DFT results

Task: estimate the GGA-PBEsol result for MgAu2GeO4 [I-4, No. 82] (remark: without LO-TO splitting).
Answer: highest zone-center phonon frequency 729 cm⁻¹

Task: estimate the PET-OMAD-S (machine-learned potential) result for Sc4Cu3Ag [Im-3m].
Answer: shear modulus (Hill average) 38.31 GPa, Young's modulus (Hill average) 100.6 GPa, highest zone-centre vibration of the computed cell 244.1 cm⁻¹, energy of mixing from ScAg and ScCu in the Pm-3m structure 21.86 meV/atom, Poisson's ratio (Hill average) 0.313 and longitudinal speed of sound in a polycrystal 4.952 km/s